the aqueous cleavage of the Ge-Ge bond of Ge(GeH3)F2-GeH3 (a cluster model of germanium) by F⁻ (3 further explicit waters, etchant at 1 mol/L, associative path) was studied in ωB97M-V/SMD//B3LYP-D4 (remark: this method missed its lab check), where its ΔE_elec(separated reactants → TS4, H transfer) equals 62.2 kJ/mol and its ΔE_elec of the product complex vs. separated reactants equals -70.3 kJ/mol. Within ωB97M-V/SMD//B3LYP-D4, the aqueous cleavage of the Si-O bond of SiF3-OSi(OH)F2 (a cluster model of SiO2) by OH⁻ (3 further explicit waters, etchant at 1 mol/L, associative path) (remark: this method missed its lab check) is found to have an electronic energy of the fourth transition state relative to the separated reactants (Si-O breaks and 3 H transfers) of -123.8 kJ/mol and a ΔE_elec of the product complex vs. separated reactants of -180.3 kJ/mol. the aqueous oxidation of the Ga-As bond of GaCl2(H2O)-AsH2 (a cluster model of GaAs) by Br2 (3 further explicit waters, etchant at 1 mol/L, multistep oxidation) was studied in ωB97M-V/SMD//B3LYP-D4 (remark: this method missed its lab check; includes the metal's uptake of water; the metal may hold too few waters), where its electronic energy of the fourth transition state relative to the separated reactants (Ga-Br forms and As-Br breaks) equals -193.8 kJ/mol, its electronic energy of the fourth intermediate relative to the separated reactants (with the bond whole and a new group other than water on the metal after the oxidant has split) equals -196.9 kJ/mol, its electronic energy of the fifth transition state relative to the separated reactants (H transfer) equals -196.8 kJ/mol, its electronic energy of the fifth intermediate relative to the separated reactants (with the bond whole and a new group other than water on the metal after the oxidant has split) equals -220.7 kJ/mol, its electronic energy of the sixth transition state relative to the separated reactants (As-Br forms and H transfer) equals -194.2 kJ/mol and its electronic energy of the sixth intermediate relative to the separated reactants (with the bond whole and a new group other than water on the metal after the oxidant has split) equals -219.1 kJ/mol. the aqueous cleavage of the Si-Sn bond of SiF3-SnH3 (a cluster model of SiGeSn) by HF2⁻ (3 further explicit waters, etchant at 1 mol/L, associative path) was studied in ωB97M-V/SMD//B3LYP-D4 (remark: this method missed its lab check), where its ΔE_elec(separated reactants → TS4, H transfer) equals -75.8 kJ/mol and its ΔE_elec of the product complex vs. separated reactants equals -202.5 kJ/mol. Within ωB97M-V/SMD//B3LYP-D4, the wet chemical oxidation of the Si-Si bond in silicon (cluster model Si(SiH3)2F-SiH3) by aqueous HO2⁻ (3 further explicit waters, etchant at 1 mol/L, multistep oxidation) (remark: this method missed its lab check) is found to have an electronic energy of the fourth transition state relative to the separated reactants (Si-O forms, Si-Si breaks, O-O breaks and H transfer) of -59.3 kJ/mol and a ΔE_elec of the product complex vs. separated reactants of -609.2 kJ/mol. the aqueous cleavage of the Si-N bond of Si(NH2)3-NHSiF3 (a cluster model of silicon nitride) by acid hydrolysis with H3O⁺ (3 further explicit waters, etchant at 1 mol/L, associative path) was studied in ωB97M-V/SMD//B3LYP-D4 (remark: this method missed its lab check), where its electronic energy of the fourth transition state relative to the separated reactants (3 H transfers) equals -109.0 kJ/mol, its E(adduct INT4) − E(separated reactants) equals -203.1 kJ/mol, its electronic energy of the fifth transition state relative to the separated reactants (Si-N breaks and H transfer) equals -92.6 kJ/mol and its ΔE_elec of the product complex vs. separated reactants equals -195.5 kJ/mol. acetic acid-induced In–As scission in In(OH)2(H2O)-AsH2 (a cluster mimicking InAs) in aqueous medium (3 further explicit waters, etchant at 1 mol/L, a path on which the metal first binds the new group) was studied in ωB97M-V/SMD//B3LYP-D4 (remark: this method missed its lab check; the vibrations don't confirm a saddle; includes the metal's uptake of water; the metal may hold too few waters), where its electronic energy of the fourth transition structure (breaking of the In–As bond) measured from the reactants at infinite separation equals -41.6 kJ/mol. Si–N bond rupture upon NH3 attack on the silicon nitride model compound SiF3-NHSiH3 in aqueous media (3 further explicit waters, etchant at 1 mol/L, associative path) was studied in ωB97M-V/SMD//B3LYP-D4 (remark: this method missed its lab check), where its electronic energy of the fourth transition structure (breaking of the Si–N bond) measured from the reactants at infinite separation equals -81.4 kJ/mol and its ΔE_elec of the product complex vs. separated reactants equals -118.5 kJ/mol.